Simulation summary

Compound, Functional, Remark, Log10 of an upper bound on the high-pressure rate constant in s⁻¹ (200 °C), Log10 of an upper bound on the high-pressure rate constant in s⁻¹ (300 °C), Log10 of an upper bound on the high-pressure rate constant in s⁻¹ (400 °C)
gas-phase reaction Si(OSiMe3)4 → Si(OSiMe3)3 + OSiMe3, a collision-limit estimate on r²SCAN-D4//PBE0-D3(BJ), not checked against measurements, -43.2, -32.1, -24.3
the gas-phase reaction WF(OH)5 → WF(OH)4 + OH, a collision-limit estimate on CCSD(T)//PBE0-D3(BJ), not checked against measurements, -19.2, -12.8, -8.3
gas-phase reaction WF5(NHtBu) → WF5 + NHtBu, a collision-limit estimate on r²SCAN-D4//PBE0-D3(BJ), not checked against measurements, -15.6, -9.2, -4.8
the gas-phase reaction SnMe → Sn + Me, a collision-limit estimate on ωB97M(2)//PBE0-D3(BJ), not checked against measurements; spin-orbit coupling is treated only roughly, -8.0, -3.9, -1.1